First-principles data

Task: estimate the r2SCAN result for BaSr2Fe2N4 (Immm).
Answer: site-averaged Fe spin moment (incl. induced contributions) 2.01 Bohr magnetons

Q: What does r²SCAN+SOC give for GaI2 (C2/m)?
A: The valence-band spin splitting is 0.00 meV, the valence-band spin-splitting coefficient α is 0.00 eV Å, the CB spin splitting is 0.00 meV and the SOC-induced spin-splitting parameter α (conduction band) is 0.00 eV Å.

Q: What does r²SCAN+rVV10 give for CsInO (Cmce)?
A: The Fermi-level density of states is 0.019 per eV per atom.

Q: What does r2SCAN give for C3Ga3Ta2Ti4 (C2/c)?
A: The Fermi-level density of states is 0.35 per eV per atom.

Task: estimate the r2SCAN result for Co3Ge (Cmcm).
Answer: bulk resistivity times mean free path along the axis where the product is largest 14.4 ×10⁻¹⁶ Ω m² and current spin polarization 75 %

Task: estimate the r²SCAN+U result for MgFeCrO4 (Imma).
Answer: magnetic polarization J 0.31 T

Task: estimate the r2SCAN result for Ag2In3Mg3Ru (P-62m).
Answer: partial DOS of Ru 4d states at E_F per eV and Ru atom 1.04, partial DOS of Ag 4d states at E_F per eV and Ag atom 0.031, partial DOS of In 5s states at E_F per eV and In atom 0.096 and partial DOS of In 5p states at E_F per eV and In atom 0.46

Task: estimate the r2SCAN result for IrScZn4 (F-43m).
Answer: formation energy from the elements -0.52 eV atom⁻¹